Calculated properties

With r²SCAN, we obtain for rhombohedral CaPd4In2Ga (#166) an ε2^inter(0.5 eV) of 83, an ε2^inter(0.75 eV) of 35, an ε2^inter(1 eV) of 18, an ε2^inter(1.25 eV) of 15, an ε2^inter(1.5 eV) of 10 and an ε2^inter(2 eV) of 7.4.

With r2SCAN+rVV10, we obtain for orthorhombic La4AsP3 (#65) an ε2^inter(0.5 eV) of 11, an ε2^inter(0.75 eV) of 10, an ε2^inter(1 eV) of 9.2, an ε2^inter(1.25 eV) of 8.5, an ε2^inter(1.5 eV) of 8.1 and an ε2^inter(2 eV) of 8.2.

Calculations on orthorhombic La2RhSn6 (#38) with r²SCAN yield an ε2^inter(0.5 eV) of 57, an ε2^inter(0.75 eV) of 46, an ε2^inter(1 eV) of 32, an ε2^inter(1.25 eV) of 23, an ε2^inter(1.5 eV) of 18 and an ε2^inter(2 eV) of 19.

Calculations on orthorhombic GdZn2 (#74) with r²SCAN yield an ε2^inter(3 eV) of 8.9 and an ε2^inter(5 eV) of 8.5.

Calculations on tetragonal Co2PdPtSi2 (#99) with r²SCAN yield an ε2^inter(0.5 eV) of 25, an ε2^inter(0.75 eV) of 16, an ε2^inter(1 eV) of 13, an ε2^inter(1.25 eV) of 14, an ε2^inter(1.5 eV) of 18 and an ε2^inter(2 eV) of 16.

Calculations on tetragonal LaZn2Ga2 (#139) with r²SCAN yield an ε2^inter(3 eV) of 20 and an ε2^inter(5 eV) of 9.0.

Calculations on Ba2Bi3 (Immm) with r2SCAN+rVV10 yield an ε2^inter(3 eV) of 11 and an ε2^inter(5 eV) of 7.0.

With r²SCAN, we obtain for orthorhombic VWB2 (#26) an ε2^inter(3 eV) of 14 and an ε2^inter(5 eV) of 11.

Calculations on monoclinic Ga6Al5 (#12) with r²SCAN yield an ε2^inter(0.5 eV) of 225, an ε2^inter(0.75 eV) of 126, an ε2^inter(1 eV) of 92, an ε2^inter(1.25 eV) of 71, an ε2^inter(1.5 eV) of 55 and an ε2^inter(2 eV) of 30.

Calculations on hexagonal Sc3RhZn3Ge2 (#189) with r²SCAN yield an ε2^inter(0.5 eV) of 34, an ε2^inter(0.75 eV) of 35, an ε2^inter(1 eV) of 31, an ε2^inter(1.25 eV) of 26, an ε2^inter(1.5 eV) of 22 and an ε2^inter(2 eV) of 16.

Calculations on tetragonal RuIrZn (#107) with r²SCAN yield an ε2^inter(0.5 eV) of 46, an ε2^inter(0.75 eV) of 52, an ε2^inter(1 eV) of 67, an ε2^inter(1.25 eV) of 49, an ε2^inter(1.5 eV) of 30 and an ε2^inter(2 eV) of 31.

With r²SCAN, we obtain for monoclinic La3RhZn (#12) an ε2^inter(3 eV) of 11 and an ε2^inter(5 eV) of 6.8.

Calculations on hexagonal ScV6Sn6 (#191) with r²SCAN yield an ε2^inter(0.5 eV) of 76, an ε2^inter(0.75 eV) of 45, an ε2^inter(1 eV) of 38, an ε2^inter(1.25 eV) of 29, an ε2^inter(1.5 eV) of 22 and an ε2^inter(2 eV) of 17.

Calculations on Sc2RhAl3 (P63/mmc) with r²SCAN yield an ε2^inter(3 eV) of 12 and an ε2^inter(5 eV) of 9.4.

Calculations on LaRuPd2Ga4 (R-3m) with r²SCAN yield an ε2^inter(0.5 eV) of 13, an ε2^inter(0.75 eV) of 17, an ε2^inter(1 eV) of 36, an ε2^inter(1.25 eV) of 20, an ε2^inter(1.5 eV) of 17 and an ε2^inter(2 eV) of 17.

With r²SCAN, we obtain for NbMn4Ru (F-43m) an ε2^inter(0.5 eV) of 58, an ε2^inter(0.75 eV) of 49, an ε2^inter(1 eV) of 45, an ε2^inter(1.25 eV) of 51, an ε2^inter(1.5 eV) of 45 and an ε2^inter(2 eV) of 38.

Calculations on tetragonal Ba2Pd3Sn4Ge (#115) with r²SCAN yield an ε2^inter(0.5 eV) of 72, an ε2^inter(0.75 eV) of 47, an ε2^inter(1 eV) of 44, an ε2^inter(1.25 eV) of 31, an ε2^inter(1.5 eV) of 19 and an ε2^inter(2 eV) of 12.

Calculations on orthorhombic Sc3PdSe (#63) with r²SCAN yield an ε2^inter(0.5 eV) of 44, an ε2^inter(0.75 eV) of 34, an ε2^inter(1 eV) of 31, an ε2^inter(1.25 eV) of 24, an ε2^inter(1.5 eV) of 17 and an ε2^inter(2 eV) of 8.5.

With r2SCAN+rVV10, we obtain for rhombohedral RaHfAs2 (#166) an ε2^inter(3 eV) of 7.0 and an ε2^inter(5 eV) of 9.9.

Calculations on cubic In7Te (#225) with r²SCAN yield an ε2^inter(0.5 eV) of 140, an ε2^inter(0.75 eV) of 113, an ε2^inter(1 eV) of 65, an ε2^inter(1.25 eV) of 45, an ε2^inter(1.5 eV) of 39 and an ε2^inter(2 eV) of 29.

Calculations on orthorhombic La3Pd2Pt2Ge4 (#71) with r²SCAN yield an ε2^inter(0.5 eV) of 64, an ε2^inter(0.75 eV) of 36, an ε2^inter(1 eV) of 26, an ε2^inter(1.25 eV) of 21, an ε2^inter(1.5 eV) of 14 and an ε2^inter(2 eV) of 9.2.

With r²SCAN, we obtain for tetragonal TiCoPt6 (#123) an ε2^inter(0.5 eV) of 24, an ε2^inter(0.75 eV) of 39, an ε2^inter(1 eV) of 40, an ε2^inter(1.25 eV) of 51, an ε2^inter(1.5 eV) of 46 and an ε2^inter(2 eV) of 43.

Calculations on Ba2CaAg3Bi4 (P-4m2) with r2SCAN+rVV10 yield an ε2^inter(3 eV) of 13 and an ε2^inter(5 eV) of 5.8.

Calculations on hexagonal Y3IrPd2Al3 (#189) with r²SCAN yield an ε2^inter(3 eV) of 9.8 and an ε2^inter(5 eV) of 8.8.